Simulation summary

formula	system	method	remark	net Bader charge of the nitrogen atom in the ground state [e]	QTAIM charge of N in the presence of the core hole, including the hole's charge [e]
bare β-Si3N4(10-10)	surface N atom (bonded to 2 Si, and to Al of the adsorbate; level with the adsorbate-free surface's top heavy atom; one of 2 alike) beside reacted AlMe2Cl (split into CH3Al (on N), CH3 (on Si) and Cl (on Si)), coverage 0.76 per nm²	r²SCAN on r²SCAN+rVV10 geometries	other products may be lower	-2.29	-1.71